* orthorhombic Cs<sub>2</sub>AuPS<sub>4</sub> in Pbcm, No. 57: r²SCAN+rVV10 electron density-of-states effective mass 0.97 m_e, effective density of states in the conduction band at 300 K 2.4e+19 cm⁻³, energy separation between the two lowest conduction bands 0.00 eV, hole mass 1.9 m_e, DOS effective mass m*<sub>DOS</sub> (holes) 2.5 m_e, VB effective density of states at 300 K 9.9e+19 cm⁻³
* monoclinic SrPuO<sub>2</sub>I in P2<sub>1</sub>/m, No. 11: r²SCAN+rVV10 electron density-of-states effective mass 28 m_e, effective density of states in the conduction band at 300 K 3.7e+21 cm⁻³, energy offset of the next same-spin conduction band 0.00 eV, DOS effective mass m*<sub>DOS</sub> (holes) 31 m_e, VB effective density of states at 300 K 4.2e+21 cm⁻³, separation of the two highest valence bands in the VBM spin channel 0.00 eV